Calculated properties

formula & case & method & remark & result \\
\hline
AlCl3 on non-crystalline SiO2 with 4.1 F per nm² & 0.69 intact molecules per nm² & ωB97M-V//r2SCAN+rVV10 & not checked against measurements; one small patch, and a learned potential made the glass; counts from the monomer, though the vapour can be largely dimers; the surface is metastable, as it has a lower form & adsorbate binding energy E$_{b}$ (more negative = stronger binding) -0.89 eV \\
SiMe3F adsorbed on bare Si(100), with buckled dimers (p(2×2)) & intact molecule, surface coverage 0.85 nm^-2 & RPBE-D3//r2SCAN+rVV10 & the same calculation in r2SCAN+rVV10 missed its lab check; at best metastable, as a reacted form is lower in r2SCAN+rVV10 & adsorbate binding energy E$_{b}$ (more negative = stronger binding) -0.43 eV \\
tricarbonyl(2,3-dimethylbutadiene)ruthenium adsorbed on amorphous Al2O3 with 7.2 OH per nm² & intact molecule, surface coverage 0.90 nm^-2 & RPBE-D3//r2SCAN+rVV10 & not checked against measurements; one small patch, and a learned potential made the glass; the surface is metastable, as it has a lower form & adsorbate binding energy E$_{b}$ (more negative = stronger binding) -0.94 eV \\
HF(ads) on Ru(0001) & - & optB88-vdW//rev-vdW-DF2 & the same calculation in rev-vdW-DF2 missed its lab check & adsorption energy ΔE$_{ads}$ (exothermic negative) -0.23 eV \\
PH$_{3}$ on a-HfO$_{2}$ with 6.7 F per nm² & intact molecule, surface coverage 0.84 nm^-2 & RPBE-D3//r2SCAN+rVV10 & not checked against measurements; one small patch, and a learned potential made the glass; the surface is metastable, as it has a lower form; a bond of the surface opens & adsorbate binding energy E$_{b}$ (more negative = stronger binding) -0.73 eV \\